First-principles data

At the transition-state theory on r2SCAN+rVV10 (no better than guessing on published processes) level, the initial uptake of (1-ethyl-1,4-cyclohexadiene)(ethylbenzene)ruthenium after the inhibitor aniline (100 Pa; a full layer wherever it stays) on clean TiN(100) versus NH₂/NH-terminated amorphous Si₃N₄ (4.3 and 4.3 nm⁻², respectively) (precursor pressure at the surface 10 Pa) (remark: this method missed its lab check on sticking probabilities; first steps on ideal surfaces, not a film's selectivity; one patch of a glass that a learned potential made; the slab has a lower form; this approach missed its lab check on selectivity; uptake on Si3N4 is rough; uptake on TiN(100) is rough) shows a log10 of the uptake rate on TiN(100) over that on Si₃N₄ at 250 °C of -43.1 and a log10 of the uptake rate on TiN(100) over that on Si₃N₄ at 350 °C of -36.6.